Calculated properties

ωB97X-D3(BJ) run on gaseous BBr3(py)⁺, doublet, cation of: tribromo(pyridine)boron finished: highest Br Hirshfeld spin population = 0.49, Hirshfeld spin population on the pyridine ligand = 0.00
ωB97X-D3(BJ) run on gaseous BBr3(OMe2)⁺, doublet, cation of: tribromo(dimethyl ether)boron finished: highest Br Hirshfeld spin population = 0.49, Hirshfeld spin population on the dimethyl ether ligand = 0.01